Calculated properties

C2 Cr1 Mo1 (P63/mmc), vanadium substituting for Mo, 1 in 8
functional: PBE
remark: doubtful: it includes the strain energy of another functional's geometry
substitution energy E_sub: -0.44 eV

ordered Ge0.25Si0.75 (R3m), Ga_Ge (site 2 of 4), 1 in 12
functional: PET-OMAD-S (machine-learned potential)
substitution energy E_sub: 0.30 eV

ordered CdSe0.75S0.25 (P-43m), Br_S, 1 in 4
functional: PET-OMat-S (machine-learned potential)
substitution energy E_sub: -0.06 eV

Cu1 Mn1 O2 (P-1), Li_Cu, 1 in 8
functional: WC
remark: doubtful: it includes the strain energy of another functional's geometry
substitution energy E_sub: -2.11 eV

Cr3Si (Pm-3n), As substituting for Si, 1 in 8
functional: r²SCAN+rVV10
substitution energy E_sub: 0.91 eV

Al2 Cd1 S4 (I-4), Ga_Al (site 1 of 2), 1 in 10
functional: r²SCAN
remark: doubtful: it includes the strain energy of another functional's geometry
substitution energy E_sub: 1.15 eV

cubic diamond (C), Li_C, 1 in 54
functional: PET-OMat-S+D3(BJ) (machine-learned potential)
substitution energy E_sub: 7.13 eV

2H-SnS2, Hf_Sn, under -2.4% of biaxial strain in the (0001) plane, 1 in 9
functional: PBE+D3(BJ)
substitution energy E_sub: -2.85 eV

Cr1 N1 (I4/mmm), S_N, 1 in 16
functional: MACE-MPA-0 (machine-learned potential)
substitution energy E_sub: 0.93 eV

ordered In0.2Ga0.4Al0.4As (Cm), Zn_Ga (site 1 of 2), 1 in 6
functional: RPBE+D3
remark: doubtful: it includes the strain energy of another functional's geometry
substitution energy E_sub: 0.57 eV

AlN (F-43m), Sc substituting for Al, 1 in 27
functional: r²SCAN+rVV10
remark: doubtful: it includes the strain energy of another functional's geometry
substitution energy E_sub: 0.46 eV

Ba4 Bi3 (I-43d), Sb_Bi, 1 in 12
functional: TPSS
remark: doubtful: it includes the strain energy of another functional's geometry
substitution energy E_sub: -0.29 eV

As1 In1, Ga_In, 1 in 16
functional: PBEsol
remark: doubtful
substitution energy E_sub: -0.14 eV

Al2 In1 O6 Sc1 (P-3m1), Cl_O (site 2 of 3), 1 in 24
functional: LDA
remark: doubtful: it includes the strain energy of another functional's geometry
substitution energy E_sub: 5.71 eV

N4 Sc1 Zr3 (Pm-3m), O_N (next to 2 Sc and 4 Zr), 1 in 16
functional: RPBE
remark: doubtful: it includes the strain energy of another functional's geometry
substitution energy E_sub: -1.39 eV

TiNbRu4Al2 (R-3m), Zn substituting for Al, 1 in 8
functional: PBE
remark: doubtful: it includes the strain energy of another functional's geometry
substitution energy E_sub: 1.77 eV

ordered Ge0.1Si0.9 (Cm), B_Si (site 3 of 9), 1 in 27
functional: r²SCAN
remark: doubtful
substitution energy E_sub: 0.81 eV

ordered Cd0.4Hg0.2Zn0.4S (Cm), Cl_S (site 2 of 5), 1 in 15
functional: PBE
substitution energy E_sub: 0.43 eV

ordered ZnS0.5Se0.5 (P3m1), In_Zn (next to 1 S and 3 Se), 1 in 18
functional: BLYP
remark: doubtful: it includes the strain energy of another functional's geometry
substitution energy E_sub: 1.42 eV

S4 Sn1 Ti1 (Imma), Sb_Sn, 1 in 6
functional: r²SCAN
substitution energy E_sub: 0.70 eV

C3 N6 Na5 (Im-3m), P_C, 1 in 6
functional: WC
substitution energy E_sub: 0.78 eV

langasite-type Ba3Zn3P2TeO14, As_P, 1 in 4
functional: PBE
substitution energy E_sub: 4.01 eV

Cu3 In1 O2 (R-3m), Cl_O, 1 in 8
functional: PBEsol
substitution energy E_sub: 1.18 eV

rhombohedral perovskite KNbO3, Ru_Nb, 1 in 7
functional: PBE
substitution energy E_sub: 7.00 eV